First-principles data

Task: estimate the DFT-HSE06 result for a monovacancy adjacent to O at an interstitial site in silicon (Si) (net spin 0 μB at charge 0 and 1 μB at charge -1) (remark: such barriers missed their lab check, and real ones can be far lower).
Answer: Marcus capture barrier (electron capture at charge 0) 0.02 eV and Marcus capture barrier (hole capture at charge -1) 0.78 eV